[r2SCAN] CaCoPtGe2 (space group No. 119) (remark: metallic, and in good metals electrons carry most of the heat): ratio of bulk modulus to shear modulus = 1.98, longitudinal speed of sound = 4.50 km s⁻¹, vt = 2.48 km s⁻¹, average speed of sound = 2.76 km s⁻¹, Debye temperature θD = 315 K, minimum lattice thermal conductivity = 0.78 W/mK
[r2SCAN] AuAsF6 (space group No. 216): nearest-neighbour As–F distance = 1.74 angstrom, nearest-neighbour Au–F distance = 2.77 angstrom
[r2SCAN] Mn8Ga4CN3 (space group No. 164): C 2p PDOS per atom integrated over occupied states = 3.4, occupied C 2p band center relative to the Fermi level = -4.70 eV, N 2p PDOS per atom integrated over occupied states = 4.3, occupied N 2p band center relative to the Fermi level = -5.78 eV
[r2SCAN] Hf2Nb2Zn (space group No. 139): ε″ (interband, 3 eV) = 18, ε″ (interband, 5 eV) = 11
[r2SCAN] UAmS3 (space group No. 62) (remark: Two compounds that might be among its lowest competing phases, U4Am11S22 (structure by analogy, space group C2/m, with 37 atoms in its primitive cell) and U2AmS5 (structure by analogy, space group Pna2_1, with 32 atoms in its primitive cell), went uncalculated, so the energy above the hull may be too low): distance to the convex hull = 0.0 meV per atom
[r2SCAN] Y3Pd4Zn2 (space group No. 12): ε″ (interband, 3 eV) = 10, ε″ (interband, 5 eV) = 5.0
[r2SCAN] CaGaAl (space group No. 187): formation energy from the elements = -0.4 eV/atom
[r²SCAN+SOC] C17H12N2 (space group No. 2): spin splitting of the valence band = 0.00 meV, valence-band spin-splitting strength αv = 0.00 eV Å, spin splitting ΔCB = 0.00 meV, k-linear conduction-band spin-splitting coefficient = 0.00 eV Å
[r2SCAN] ZrNiRhCu (space group No. 47): unscreened intraband plasma energy = 2.76 eV, unscreened plasma energy (minimum over polarisation directions) = 2.62 eV, lowest plasmon frequency = 14.52 eV, solar absorptance αs (opaque) = 41 %, daylight transmittance of a 10 nm film = 9 %, hyperbolic bandwidth = 0.00 eV
[r2SCAN] Ti3Ir4In (space group No. 123): mean ε2 over 800–2500 nm (interband only, no Drude term) = 25
[r2SCAN] La7Pd3 (space group No. 186): ρλ along the worst axis = 40.3 ×10⁻¹⁶ Ω m²
[r2SCAN] Y2Zr3Ge4 (space group No. 14): ρλ along the worst axis = 36.8 ×10⁻¹⁶ Ω m²
[r2SCAN] hexagonal Co2Ge (space group P63/mmc): Curie–Weiss θ = 477 K
[r2SCAN] ZnGaON (space group No. 156): B0 = 157 GPa
[r²SCAN+U shifted to the HSE06 gap] FeAlO3 (space group No. 62): refractive index na at 589 nm = 2.22, index of refraction for b-polarized light (589 nm) = 2.14, RI at 589 nm (along c) = 2.24
[HSE06] KCrTeO6 (space group No. 149): theoretical lowest direct bandgap = 2.61 eV, theoretical band gap including spin-orbit coupling = 2.54 eV
[r2SCAN] La3PtCu3 (space group No. 44): ρλ along the worst axis = 18.6 ×10⁻¹⁶ Ω m²
[r2SCAN] Tb6Ni2Sn (space group Immm): unscreened intraband plasma energy = 1.79 eV, unscreened plasma energy (minimum over polarisation directions) = 1.57 eV, lowest plasmon frequency = 13.06 eV, negative of the ratio of the real to the imaginary part of the permittivity at 633 nm = 0.13, solar absorptance αs (opaque) = 43 %, daylight transmittance of a 10 nm film = 28 %
[r²SCAN+U] CaCr2O(PO4)2 (space group No. 62): magnetization M = 0.4 μB/atom
[r2SCAN] Li4BaCu3F12 (space group No. 204): slope of Eg versus pressure = -4.1 meV/GPa, theoretical change in band gap per unit volumetric strain = 0.29 eV, theoretical derivative of the smallest direct gap with respect to ln V = 0.31 eV, logarithmic derivative of the magnetic moment with respect to volume = 0.05, bulk modulus B = 69.6 GPa
[r²SCAN+rVV10] AgRhTe4 (space group No. 10): nearest-neighbour Rh–Te distance = 2.65 angstrom, nearest-neighbour Ag–Te distance = 2.74 angstrom
[r2SCAN] Zr5Zn4In (space group No. 123): R at λ = 450 nm = 54 %, R at λ = 550 nm = 56 %, R at λ = 633 nm = 54 %, R at λ = 650 nm = 53 %
[r2SCAN] CrRh2Ir5 (space group No. 139): shear modulus of elasticity = 203 GPa, modulus of elasticity in tension = 501 GPa, Poisson's coefficient ν = 0.24, density = 18.2 g/cm³, bulk modulus B = 318 GPa, A^U = 0.26
[r2SCAN] Y4GeSe3 (space group No. 139): Y 4d PDOS per atom integrated over occupied states = 2.1, Ge 4s PDOS per atom integrated over occupied states = 1.3, occupied Ge 4s band center relative to the Fermi level = -8.73 eV, Ge 4p PDOS per atom integrated over occupied states = 3.3, occupied Ge 4p band center relative to the Fermi level = -2.22 eV, Se 4p PDOS per atom integrated over occupied states = 4.6